rhombohedral B6Co12La [R-3m]
functional: DFT-PBEsol
volume per atom: 9.7 A^3/atom